Relaxed structures from a DFT study of a Ga vacancy near the interface of Si3N4 on the polar faces of Al0.25Ga0.75N

They can include metastable forms and reference structures, such as a clean host or a free molecule. Learned potentials proposed many of the starting structures, and made any amorphous part.

A periodic cell (Al20Ga54H21N146Si50, charge +4, net moment 1 μB), relaxed in r2SCAN:
291
Lattice="11.4786 0 0 -0.4415 11.4701 0 -0.3003 -0.2072 23.7841" pbc="T T T"
H 7.318 10.298 0.016
N 10.236 1.203 0.45
N 0.05 6.656 0.532
N 9.184 4.416 0.682
N 7.013 1.991 0.763
N 0.761 3.558 0.827
N 6.098 5.039 0.762
N 2.141 8.922 0.823
N 10.6 9.714 0.812
N 4.314 11.101 0.797
N 3.852 2.711 0.861
N 3.111 5.816 0.938
N 8.317 7.383 0.922
N 5.255 8.053 0.902
N 7.493 10.427 1.001
N 1.711 0.475 1.191
Ga 8.759 2.509 1.24
Ga 10.15 7.888 1.331
Al 9.273 10.981 1.304
Ga 6.571 0.286 1.392
Al 0.386 1.749 1.38
Ga 5.719 3.204 1.375
Ga 2.586 4.112 1.436
Ga 10.956 4.895 1.402
Ga 7.845 5.584 1.441
Al 4.774 6.281 1.44
Ga 1.803 7.064 1.365
Ga 6.996 8.64 1.538
Ga 3.915 9.334 1.48
Al 0.86 10.17 1.486
Ga 3.465 0.932 1.644
N 0.204 1.904 3.203
N 8.772 2.523 3.249
N 9.223 10.941 3.228
N 5.668 3.323 3.341
N 10.965 4.88 3.311
N 10.088 7.85 3.288
N 0.836 9.923 3.31
N 6.535 0.215 3.35
N 2.59 4.019 3.391
N 7.824 5.547 3.362
N 4.827 6.337 3.365
N 1.758 7.082 3.366
N 6.945 8.617 3.446
N 3.895 9.348 3.413
Ga 10.086 1.236 3.918
Ga 7.003 2.019 3.908
Ga 3.925 2.735 3.924
Ga 0.799 3.532 3.935
Ga 9.207 4.292 3.933
Al 3.059 5.81 3.908
Ga 10.549 9.663 3.91
Ga 4.336 11.183 3.947
Al 6.091 5.068 3.958
Ga -0.031 6.636 3.972
Ga 8.329 7.341 3.959
Al 5.221 8.086 4.003
Al 2.144 8.832 3.978
Ga 7.46 10.427 3.95
N 1.765 0.446 4.465
N 1.625 0.397 5.613
N 6.101 5.042 5.846
N 3.007 5.815 5.84
N 10.078 1.216 5.886
N 6.974 1.952 5.886
N 3.883 2.723 5.874
N 0.774 3.56 5.906
N 9.251 4.296 5.893
N -0.03 6.57 5.934
N 8.322 7.352 5.901
N 5.184 8.129 5.884
N 2.171 8.828 5.895
N 10.518 9.646 5.878
N 7.427 10.445 5.907
N 4.355 11.133 5.921
Al 6.579 0.202 6.508
Ga 8.726 2.513 6.504
Ga 5.691 3.279 6.516
Ga 2.568 4.045 6.52
Al 10.966 4.834 6.511
Ga 7.869 5.554 6.49
Ga 4.775 6.318 6.514
Al 1.73 7.048 6.487
Ga 10.08 7.845 6.526
Ga 6.972 8.633 6.498
Al 3.895 9.352 6.515
Ga 0.183 1.921 6.632
Ga 0.765 9.881 6.621
Ga 9.199 10.905 6.553
Ga 3.72 1.028 6.664
N 6.521 0.205 8.411
N 8.752 2.492 8.443
N 10.991 4.78 8.407
N 7.821 5.543 8.424
N 1.728 7.083 8.377
N 6.941 8.617 8.44
N 3.921 9.326 8.4
N 3.418 0.99 8.523
N 0.413 1.691 8.508
N 5.617 3.273 8.473
N 2.612 3.991 8.477
N 4.822 6.306 8.473
N 10.103 7.904 8.466
N 0.843 10.179 8.505
N 9.204 10.906 8.494
Ga 9.193 4.306 9.025
Al 6.105 5.026 9.047
Ga -0.044 6.596 9.027
Ga 8.307 7.349 9.013
Al 5.224 8.079 9.027
Ga 10.058 1.218 9.127
Ga 6.974 1.987 9.084
Al 3.899 2.768 9.124
Ga 0.842 3.53 9.145
Ga 3.024 5.806 9.091
Ga 2.17 8.833 9.126
Ga 7.417 10.394 9.083
Ga 4.326 11.098 9.093
Al 1.704 0.438 9.162
Ga 10.532 9.678 9.207
N 9.189 4.304 10.944
N 6.122 4.989 10.944
N -0.021 6.633 10.946
N 8.336 7.373 10.919
N 5.203 8.076 10.914
N 3.903 2.745 11.013
N 7.425 10.404 11.039
N 4.258 11.039 11.013
N 1.675 0.44 11.068
N 10.067 1.288 11.055
N 7.035 1.971 11.052
N 0.817 3.485 11.133
N 2.963 5.819 11.05
N 2.177 8.792 11.078
N 10.552 9.744 11.203
Ga 10.954 4.862 11.525
Ga 6.466 0.16 11.591
Al 8.782 2.574 11.577
Ga 5.677 3.219 11.624
Ga 7.859 5.614 11.577
Ga 4.787 6.265 11.553
Ga 10.088 7.889 11.599
Ga 6.979 8.589 11.56
Al 3.925 9.254 11.616
Ga 3.459 0.941 11.721
Al 0.347 1.693 11.658
Al 1.662 7.057 11.675
Ga 2.608 4.032 11.751
Ga 9.124 11.015 11.763
Ga 0.932 10.101 11.862
H 0.244 1.514 13.237
H 3.633 1.096 13.287
N 6.107 0.016 13.421
N 8.931 2.941 13.382
N 10.772 5.2 13.446
N 6.97 8.283 13.449
N 8.051 5.767 13.497
N 4.986 6.11 13.462
N 9.983 7.814 13.492
N 1.401 7.115 13.554
N 4.05 8.689 13.559
N 2.999 4.24 13.697
N 9.037 -0.014 13.791
N 5.595 3.135 13.751
N 1.554 9.806 13.802
H 6.58 3.377 13.929
H -0.041 4.531 13.863
Si 9.128 4.562 13.933
Si 8.386 7.413 14.006
Si 5.482 7.631 14.05
H 4.247 9.624 13.954
Si -0.228 6.835 14.11
Si 4.632 4.654 14.25
H 0.45 2.674 14.293
Si 2.377 8.331 14.319
H 9.338 10.963 14.346
Si 5.668 1.343 14.46
Si 6.976 11.166 14.476
Si 8.856 1.712 14.558
N 0.538 3.417 15.002
Si 0.889 10.603 15.09
N 7.29 1.37 15.158
Si 2.13 3.949 15.17
N 1.533 0.809 15.355
N 10.666 10.66 15.521
N 9.182 4.323 15.604
N 3.327 2.798 15.726
N 8.458 7.852 15.717
N 4.668 0.513 15.754
N 10.104 1.845 15.763
N 5.687 7.656 15.76
N 6.587 10.179 15.787
N -0.392 6.795 15.863
Si 10.597 3.47 16.031
N 4.741 4.85 15.968
N 2.806 8.046 16.009
Si -0.096 0.817 16.125
Si 3.03 1.184 16.108
H 9.012 5.124 16.197
N 1.957 5.293 16.254
Si 7.034 8.593 16.297
Si 9.803 7.59 16.745
N 1.278 10.027 16.731
Si 4.372 7.948 16.75
Si 5.273 10.885 16.771
H 6.449 2.091 16.949
Si 4.57 3.374 16.864
Si 0.487 5.766 16.995
Si 3.454 5.423 17.065
Si -0.368 10.208 17.136
Si 2.509 9.187 17.435
N 4.239 9.602 17.367
N 11.074 4.223 17.466
N 5.705 2.381 17.591
H 6.808 6.068 17.722
N 2.596 1.374 17.76
N 10.297 8.925 17.791
N -0.131 0.323 17.858
N 6.838 0.138 18.031
N 3.489 4.015 18.047
N 9.412 6.461 17.971
N 4.061 6.722 17.965
N 7.087 8.785 18.01
H 1.936 0.68 18.092
N 0.609 6.755 18.426
H 8.752 2.143 18.485
Si 7.942 5.99 18.655
Si 7.362 10.386 18.732
Si 2.68 2.732 18.795
Si 10.068 3.886 18.91
Si 5.897 1.282 19.027
N 9.645 2.213 18.969
N 8.365 4.436 19.21
Si 10.6 6.486 19.23
N 2.11 8.864 19.175
Si 10.368 0.701 19.271
N 8.975 10.69 19.348
Si 10.103 9.341 19.465
Si 6.514 8.164 19.568
Si 4.293 6.288 19.688
Si 1.62 7.278 19.742
N 4.974 -0.078 19.82
N 1.328 3.031 19.845
N 3.854 2.29 19.943
N 10.947 4.969 19.938
N 5.437 4.91 20.024
N 2.569 5.883 20.136
N 7.569 6.929 20.101
N 4.92 7.923 20.138
N 6.411 2.471 20.247
N 9.892 7.776 20.181
N 6.648 9.779 20.182
N 2.137 0.322 20.348
Si 7.126 4.026 20.305
Si 1.725 10.069 20.424
Si 1.146 4.658 20.48
N -0.04 9.876 20.455
Si 3.772 0.74 20.646
Si 4.904 3.37 20.625
Si 4.782 9.743 20.672
Si 1.124 1.592 20.915
N 10.987 0.933 20.991
H -0.409 10.682 20.985
N 0.591 7.355 21.326
Si 8.688 7.383 21.4
H 0.172 8.285 21.376
N 3.124 9.866 21.54
Si 7.257 10.125 21.784
N 8.362 0.305 22.009
N 7.344 4.336 22.035
N 0.784 4.841 22.186
N 9.539 6.032 22.227
N 8.22 8.78 22.197
N 4.056 0.937 22.327
H 7.556 0.865 22.313
N 4.493 3.642 22.276
N 5.523 10.154 22.274
Si 9.806 1.266 22.369
N 1.648 2.264 22.426
N 10.107 3.047 22.367
H 5.45 6.147 22.388
Si -0.182 6.232 22.518
Si 8.95 4.399 22.697
Si 5.753 4.761 22.796
Si 4.04 10.835 22.824
Si 3.419 2.395 22.922
Si 0.363 3.36 22.895
H 1.923 8.701 23.586
H 10.25 9.482 23.572
H 7.943 7.329 23.698
H 4.983 7.904 23.665

A periodic cell (Al20Ga54H21N146Si50, net moment 1 μB), relaxed in r2SCAN:
291
Lattice="11.4786 0 0 -0.4415 11.4701 0 -0.3003 -0.2072 23.7841" pbc="T T T"
H 7.246 10.32 0.013
N 10.184 1.2 0.437
N 0.04 6.636 0.534
N 9.169 4.408 0.677
N 6.974 1.98 0.783
N 3.813 2.71 0.833
N 0.745 3.544 0.811
N 6.084 5.024 0.768
N 2.137 8.891 0.772
N 10.534 9.676 0.754
N 4.283 11.082 0.773
N 3.103 5.806 0.938
N 8.296 7.369 0.912
N 5.242 8.043 0.906
N 7.456 10.426 0.996
N 1.602 0.42 1.082
Ga 8.724 2.503 1.241
Al 0.355 1.72 1.312
Ga 10.132 7.859 1.324
Al 0.814 10.135 1.341
Al 9.242 10.97 1.289
Ga 6.523 0.278 1.428
Ga 5.674 3.189 1.403
Ga 2.571 4.101 1.448
Ga 10.947 4.881 1.397
Ga 7.83 5.571 1.445
Al 4.763 6.269 1.449
Ga 1.792 7.051 1.361
Ga 3.351 0.896 1.472
Ga 6.985 8.634 1.539
Ga 3.895 9.329 1.484
N 0.129 1.973 3.15
N 8.77 2.518 3.249
N 0.8 9.79 3.182
N 9.229 10.938 3.211
N 3.749 1.022 3.335
N 10.961 4.866 3.308
N 10.093 7.843 3.283
N 6.541 0.2 3.373
N 5.667 3.335 3.359
N 2.579 4.061 3.397
N 7.828 5.549 3.366
N 4.829 6.329 3.37
N 1.745 7.102 3.36
N 6.952 8.612 3.446
N 3.908 9.314 3.411
Ga 6.986 2.014 3.943
Al 3.051 5.828 3.931
Ga 10.529 9.663 3.938
Ga 10.065 1.221 3.964
Ga 3.906 2.798 4.031
Ga 0.82 3.554 3.991
Ga 9.204 4.287 3.952
Al 6.096 5.064 3.981
Ga -0.032 6.626 3.991
Ga 8.333 7.341 3.979
Al 5.226 8.072 4.016
Al 2.177 8.834 4.015
Ga 7.464 10.426 3.973
Ga 4.375 11.1 4.077
N 10.102 1.228 5.896
N 6.994 1.959 5.908
N 3.908 2.764 5.95
N 0.783 3.552 5.925
N 9.259 4.302 5.9
N 6.116 5.047 5.863
N 3.005 5.845 5.852
N -0.023 6.563 5.939
N 8.345 7.363 5.912
N 5.2 8.13 5.894
N 2.18 8.847 5.898
N 10.546 9.656 5.874
N 7.436 10.456 5.921
N 1.725 0.465 5.965
N 4.39 11.121 6.004
Al 6.561 0.214 6.544
Ga 0.427 1.712 6.529
Ga 8.773 2.501 6.519
Ga 5.68 3.263 6.549
Ga 2.574 4.053 6.542
Al 10.989 4.804 6.526
Ga 7.883 5.561 6.503
Ga 4.781 6.321 6.525
Al 1.727 7.098 6.499
Ga 10.125 7.882 6.534
Ga 6.986 8.645 6.51
Al 3.901 9.364 6.541
Ga 0.856 10.186 6.521
Ga 3.441 0.959 6.557
Ga 9.227 10.918 6.551
N 6.551 0.216 8.444
N 10.998 4.796 8.42
N 7.835 5.556 8.436
N 1.734 7.095 8.385
N 3.931 9.328 8.424
N 3.449 1.008 8.543
N 0.42 1.71 8.534
N 8.765 2.505 8.458
N 5.643 3.288 8.502
N 2.619 4.009 8.496
N 4.835 6.317 8.481
N 10.113 7.913 8.473
N 6.953 8.627 8.452
N 0.854 10.182 8.528
N 9.222 10.916 8.498
Ga 9.208 4.313 9.033
Ga -0.032 6.606 9.03
Ga 8.324 7.362 9.018
Al 5.23 8.092 9.037
Al 1.729 0.456 9.147
Ga 10.102 1.24 9.111
Ga 6.99 1.999 9.1
Al 3.909 2.757 9.112
Ga 0.845 3.515 9.135
Al 6.116 5.036 9.057
Ga 3.027 5.816 9.098
Ga 2.156 8.86 9.116
Ga 7.44 10.409 9.09
Ga 4.318 11.138 9.071
Ga 10.575 9.695 9.191
N 6.136 5.005 10.949
N 8.35 7.384 10.927
N 5.218 8.087 10.922
N 3.911 2.771 11.012
N 9.2 4.314 10.956
N 2.97 5.844 11.044
N -0.012 6.645 10.953
N 4.271 11.047 11.012
N 1.698 0.457 11.092
N 10.074 1.297 11.058
N 7.045 1.981 11.071
N 0.823 3.499 11.138
N 2.186 8.806 11.086
N 7.439 10.411 11.05
N 10.564 9.757 11.213
Ga 10.972 4.869 11.529
Ga 6.472 0.166 11.593
Al 8.793 2.579 11.582
Ga 5.678 3.233 11.637
Ga 7.867 5.623 11.585
Ga 4.789 6.273 11.561
Ga 10.104 7.905 11.605
Ga 6.989 8.598 11.567
Al 3.934 9.268 11.61
Ga 3.485 0.971 11.705
Al 0.361 1.707 11.65
Al 1.674 7.073 11.68
Ga 2.607 4.06 11.786
Ga 9.138 11.027 11.758
Ga 0.951 10.123 11.863
H 0.236 1.511 13.23
H 3.766 1.137 13.292
N 6.093 -0.002 13.423
N 8.941 2.947 13.389
N 10.792 5.203 13.456
N 8.074 5.773 13.501
N 5.008 6.111 13.458
N 9.992 7.82 13.499
N 6.979 8.284 13.454
N 1.394 7.152 13.553
N 4.058 8.693 13.561
N 5.575 3.146 13.73
N 2.951 4.278 13.661
N 9.018 -0.001 13.807
N 1.577 9.834 13.816
H -0.017 4.537 13.873
Si 9.146 4.567 13.936
H 6.547 3.393 13.954
Si 8.395 7.417 14.007
Si 5.488 7.62 14.045
H 4.262 9.629 13.952
Si -0.215 6.843 14.117
Si 4.554 4.657 14.213
H 0.44 2.651 14.292
Si 2.382 8.346 14.316
Si 5.588 1.337 14.436
H 9.318 10.974 14.357
Si 6.954 11.185 14.488
Si 8.83 1.722 14.567
N 0.548 3.387 15.005
N 7.249 1.386 15.142
Si 2.169 3.898 15.12
Si 0.893 10.605 15.107
N 1.52 0.807 15.376
N 10.666 10.647 15.53
N 9.198 4.321 15.605
N 3.365 2.738 15.711
N 8.461 7.859 15.716
N 4.65 0.461 15.77
N 10.087 1.836 15.771
N 5.685 7.655 15.758
N 6.585 10.178 15.793
N 4.706 4.837 15.947
N -0.387 6.792 15.871
Si 10.611 3.457 16.027
N 2.803 8.046 16.009
Si -0.107 0.808 16.131
Si 3.017 1.177 16.143
H 9.041 5.116 16.21
N 1.945 5.253 16.249
Si 7.031 8.589 16.296
Si 9.801 7.585 16.749
Si 4.367 7.929 16.75
Si 4.535 3.345 16.839
N 1.279 10.025 16.751
Si 5.261 10.864 16.776
H 6.415 2.062 16.922
Si 0.495 5.751 17.004
Si 3.439 5.395 17.053
Si -0.372 10.198 17.149
Si 2.503 9.166 17.449
N 4.24 9.576 17.39
N 11.068 4.208 17.469
N 5.693 2.366 17.582
H 6.801 6.047 17.694
N 2.588 1.351 17.792
N 10.295 8.916 17.793
N -0.153 0.315 17.859
N 9.39 6.435 17.942
N 6.847 0.121 18.033
N 4.05 6.702 17.954
N 7.077 8.765 18.01
N 3.489 4.005 18.057
H 2.022 0.618 18.192
N 0.598 6.746 18.443
H 8.745 2.139 18.472
Si 7.919 5.994 18.648
Si 7.362 10.358 18.734
Si 2.663 2.734 18.791
Si 10.05 3.886 18.904
Si 5.913 1.278 19.009
N 9.629 2.205 18.973
N 8.344 4.429 19.197
Si 10.559 6.511 19.224
N 2.1 8.849 19.188
Si 10.348 0.684 19.266
N 8.968 10.669 19.358
Si 10.102 9.296 19.494
Si 6.491 8.125 19.572
Si 4.265 6.279 19.674
N 4.97 -0.059 19.812
N 1.287 3.029 19.823
Si 1.598 7.27 19.791
N 10.918 4.977 19.931
N 3.793 2.308 19.989
N 5.415 4.905 20.023
N 2.556 5.861 20.127
N 7.49 6.863 20.104
N 4.884 7.924 20.128
N 6.387 2.479 20.234
N 9.894 7.771 20.171
N 6.627 9.755 20.173
Si 7.099 4.048 20.294
N 2.129 0.318 20.362
Si 1.708 10.063 20.43
Si 1.116 4.659 20.458
N -0.038 9.889 20.452
Si 3.762 0.744 20.648
Si 4.882 3.373 20.613
Si 4.771 9.738 20.655
Si 1.112 1.595 20.899
N 10.972 0.937 20.987
H -0.398 10.706 20.961
Si 8.688 7.378 21.321
N 0.7 7.374 21.415
H 0.159 8.238 21.373
N 3.126 9.877 21.529
Si 7.25 10.099 21.768
N 8.346 0.292 21.993
N 7.337 4.325 22.035
N 0.773 4.835 22.171
N 9.54 6.034 22.216
N 8.203 8.755 22.172
H 7.539 0.839 22.316
N 4.053 0.939 22.33
N 4.496 3.646 22.272
N 5.52 10.149 22.263
Si 9.785 1.265 22.351
N 1.642 2.276 22.402
N 10.094 3.045 22.362
H 5.455 6.141 22.398
Si -0.167 6.246 22.496
Si 8.947 4.411 22.685
Si 5.753 4.751 22.799
Si 4.038 10.828 22.808
Si 3.411 2.411 22.897
Si 0.356 3.36 22.878
H 1.953 8.626 23.539
H 10.109 9.417 23.52
H 7.937 7.316 23.685
H 4.973 7.89 23.669

A periodic cell (Al20Ga54H21N146Si50, charge +4, net moment 1 μB), relaxed in r2SCAN:
291
Lattice="11.4786 0 0 -0.4415 11.4701 0 -0.3003 -0.2072 23.7841" pbc="T T T"
H 7.259 10.316 0.009
N 10.207 1.171 0.284
N 0.034 6.628 0.537
Al 0.551 1.632 0.581
N 9.164 4.41 0.664
N 6.994 1.981 0.818
N 0.706 3.535 0.797
N 6.072 5.019 0.775
N 2.14 8.883 0.817
N 10.57 9.664 0.779
N 4.263 11.106 0.834
N 3.792 2.669 0.9
N 8.296 7.36 0.908
N 5.241 8.047 0.904
N 3.101 5.795 0.952
N 7.471 10.434 0.991
N 1.626 0.361 1.06
Ga 8.764 2.501 1.148
Al 9.275 10.962 1.214
Ga 10.131 7.857 1.311
Ga 6.526 0.268 1.401
Ga 5.686 3.191 1.383
Ga 2.55 4.1 1.416
Ga 10.931 4.885 1.37
Ga 7.823 5.567 1.432
Al 4.766 6.273 1.436
Ga 1.79 7.05 1.355
Ga 6.991 8.632 1.509
Ga 3.895 9.321 1.495
Al 0.829 10.116 1.48
Ga 3.3 0.869 1.566
N 8.856 2.506 3.201
N 9.25 10.924 3.167
N 10.976 4.844 3.296
N 10.081 7.825 3.276
N 0.856 9.89 3.286
N 6.495 0.2 3.368
N 5.67 3.302 3.354
N 2.616 4.047 3.384
N 7.845 5.518 3.358
N 4.86 6.32 3.363
N 1.769 7.057 3.371
N 6.96 8.598 3.427
N 3.912 9.306 3.43
N 3.333 0.923 3.64
Ga 6.993 1.996 3.915
Al 3.102 5.849 3.91
Ga 10.613 9.646 3.89
Ga 7.437 10.393 3.943
Ga 9.85 1.121 3.99
Ga 9.218 4.283 3.951
Al 6.119 5.055 3.972
Ga -0.022 6.673 3.973
Ga 8.34 7.326 3.96
Al 5.241 8.065 4.01
Al 2.14 8.829 3.971
Ga 3.951 2.828 4.055
Ga 0.908 3.86 4.074
Ga 4.363 11.068 4.102
N 2.058 0.917 4.258
N 1.995 0.761 5.532
N 10.163 1.208 5.848
N 3.048 5.819 5.841
N 7.051 1.945 5.885
N 0.821 3.572 5.927
N 9.293 4.293 5.891
N 6.154 5.041 5.853
N 0.004 6.556 5.929
N 8.363 7.352 5.898
N 5.231 8.113 5.89
N 2.221 8.825 5.896
N 10.574 9.648 5.862
N 7.486 10.444 5.894
N 3.983 2.782 5.962
N 4.463 11.089 6.022
Al 6.636 0.196 6.548
Ga 0.421 1.764 6.49
Ga 8.803 2.514 6.525
Al 10.992 4.824 6.548
Ga 7.908 5.559 6.504
Ga 4.824 6.31 6.532
Al 1.768 7.047 6.497
Ga 10.121 7.844 6.532
Ga 7.012 8.63 6.51
Ga 3.668 0.981 6.599
Ga 5.765 3.276 6.561
Ga 2.65 4.06 6.582
Al 3.951 9.334 6.555
Ga 0.821 9.878 6.604
Ga 9.255 10.88 6.56
N 6.585 0.205 8.438
N 0.477 1.672 8.434
N 8.808 2.486 8.445
N 11.028 4.777 8.421
N 7.863 5.542 8.431
N 1.762 7.077 8.382
N 6.98 8.617 8.445
N 3.961 9.309 8.428
N 3.47 0.985 8.508
N 5.682 3.269 8.502
N 2.652 3.992 8.508
N 4.861 6.297 8.485
N 10.144 7.902 8.465
N 0.888 10.179 8.486
N 9.251 10.904 8.486
Ga 9.231 4.303 9.042
Ga -0.006 6.593 9.044
Ga 8.347 7.35 9.025
Al 5.263 8.071 9.048
Al 1.762 0.44 9.149
Ga 10.135 1.22 9.103
Ga 7.029 1.98 9.112
Al 3.949 2.745 9.123
Ga 0.874 3.5 9.131
Al 6.147 5.022 9.071
Ga 3.059 5.806 9.119
Ga 2.208 8.828 9.136
Ga 7.464 10.392 9.104
Ga 4.364 11.107 9.085
Ga 10.579 9.679 9.21
N 8.363 7.372 10.924
N 5.23 8.068 10.926
N 10.105 1.285 11.037
N 3.937 2.741 11.016
N 9.217 4.301 10.95
N 6.152 4.987 10.96
N 0.003 6.628 10.955
N 4.29 11.033 11.01
N 1.706 0.435 11.055
N 7.071 1.966 11.07
N 0.843 3.473 11.122
N 2.988 5.817 11.067
N 2.199 8.787 11.082
N 7.457 10.399 11.051
N 10.582 9.741 11.201
Ga 10.984 4.853 11.536
Ga 6.492 0.154 11.604
Al 8.818 2.567 11.583
Ga 5.707 3.215 11.643
Ga 7.887 5.613 11.59
Ga 4.813 6.258 11.572
Ga 10.113 7.888 11.614
Ga 7.002 8.585 11.574
Al 3.949 9.252 11.622
Ga 3.489 0.936 11.718
Al 0.381 1.684 11.657
Al 1.683 7.054 11.693
Ga 2.633 4.021 11.759
Ga 9.153 11.017 11.771
Ga 0.961 10.102 11.87
H 0.269 1.498 13.233
H 3.641 1.089 13.286
N 6.11 0.011 13.43
N 8.946 2.939 13.383
N 10.782 5.198 13.451
N 8.063 5.766 13.502
N 4.993 6.101 13.476
N 9.987 7.815 13.499
N 6.97 8.276 13.454
N 1.402 7.117 13.563
N 4.052 8.685 13.561
N 2.994 4.232 13.707
N 9.039 -0.015 13.793
N 5.597 3.133 13.766
N 1.564 9.81 13.803
H -0.035 4.53 13.881
Si 9.137 4.56 13.941
H 6.577 3.379 13.96
Si 8.387 7.414 14.016
H 4.252 9.619 13.959
Si -0.226 6.834 14.126
Si 5.48 7.626 14.059
H 0.451 2.67 14.304
Si 4.623 4.65 14.264
Si 2.379 8.332 14.328
H 9.343 10.967 14.353
Si 5.668 1.339 14.47
Si 6.979 11.162 14.49
Si 8.856 1.713 14.56
N 0.533 3.415 15.008
Si 0.888 10.598 15.093
N 7.291 1.37 15.165
Si 2.12 3.956 15.181
N 1.53 0.806 15.356
N 10.663 10.654 15.505
N 9.178 4.316 15.608
N 3.312 2.8 15.746
N 8.443 7.858 15.716
N 4.659 0.516 15.761
N 10.104 1.842 15.758
N 5.669 7.656 15.765
N 6.576 10.177 15.8
N -0.406 6.791 15.872
Si 10.593 3.466 16.041
N 4.725 4.847 15.983
N 2.794 8.045 16.016
Si -0.103 0.807 16.116
Si 3.019 1.182 16.118
H 9.003 5.111 16.211
N 1.937 5.295 16.27
Si 7.017 8.586 16.31
N 1.263 10.024 16.733
Si 9.779 7.583 16.751
Si 4.357 7.949 16.761
Si 5.255 10.881 16.782
Si 4.552 3.374 16.884
H 6.425 2.085 16.973
Si 0.465 5.772 17.023
Si 3.433 5.423 17.079
Si -0.389 10.194 17.129
N 4.215 9.602 17.377
N 11.06 4.219 17.477
Si 2.484 9.181 17.453
N 5.684 2.379 17.615
H 6.766 6.053 17.709
N -0.154 0.318 17.838
N 2.577 1.375 17.772
N 10.273 8.919 17.779
N 9.363 6.436 17.946
N 6.805 0.131 18.045
N 4.046 6.721 17.973
N 7.036 8.763 18.022
H 1.92 0.674 18.098
N 3.465 4.011 18.061
H 8.709 2.162 18.412
N 0.565 6.764 18.454
Si 7.888 6.01 18.66
Si 7.32 10.36 18.738
Si 2.646 2.733 18.811
N 9.589 2.216 18.922
Si 10.011 3.901 18.901
Si 5.877 1.274 19.045
Si 10.3 0.689 19.207
N 8.309 4.443 19.213
Si 10.523 6.524 19.234
N 2.076 8.872 19.188
N 8.931 10.676 19.318
Si 10.065 9.308 19.474
Si 6.447 8.132 19.586
Si 4.234 6.296 19.702
N 4.932 -0.059 19.841
Si 1.567 7.296 19.791
N 1.292 3.041 19.87
N 10.891 4.984 19.934
N 3.783 2.298 19.993
N 5.365 4.902 20.059
N 2.521 5.876 20.119
N 7.451 6.875 20.119
N 9.855 7.79 20.169
N 4.842 7.933 20.157
N 6.575 9.764 20.179
N 6.362 2.48 20.273
Si 7.058 4.062 20.3
N 2.081 0.337 20.361
Si 1.097 4.69 20.44
N -0.08 9.903 20.438
Si 1.66 10.077 20.43
Si 4.852 3.362 20.649
Si 3.714 0.737 20.664
Si 4.723 9.739 20.677
N 10.902 0.957 20.927
Si 1.041 1.591 20.89
H -0.453 10.708 20.952
Si 8.649 7.418 21.323
N 0.669 7.405 21.411
H 0.125 8.268 21.363
N 3.071 9.893 21.546
Si 7.193 10.12 21.765
N 8.254 0.339 21.9
H 7.423 0.931 21.994
N 7.287 4.355 22.045
Si 9.693 1.293 22.223
N 0.769 4.876 22.161
N 9.513 6.07 22.223
N 8.166 8.794 22.183
N 10.03 3.087 22.31
N 4.442 3.631 22.314
N 5.466 10.157 22.29
N 3.981 0.933 22.357
H 5.369 6.153 22.423
N 1.461 2.193 22.495
Si -0.191 6.283 22.485
Si 8.903 4.456 22.663
Si 0.263 3.437 22.828
Si 5.707 4.769 22.801
Si 3.978 10.823 22.837
Si 3.391 2.388 22.954
H 10.243 9.42 23.538
H 1.923 8.661 23.58
H 7.938 7.299 23.679
H 4.956 7.903 23.666
